Computed values

Calculations on a vacancy–H defect pair (V_Si–H_i) in 4H-SiC (4H polytype, charge -3, Cs symmetry, local vibrational mode: the 2nd highest of 3 found about its light atoms, a bend or wag of H across its bond to C) with HSE06 at r2SCAN's lattice (remark: further local modes may be missing) yield a harmonic wavenumber of 1040 cm-1.